Simulation summary

We ran rVV10 on W2O2I3Br5 (space group P1) (remark: doubtful: the cell and its end members may not have kept one structure) and found that its enthalpy of mixing ΔH_mix from the I4 end members WOBr4 and WOI4 is 3.611 meV atom⁻¹.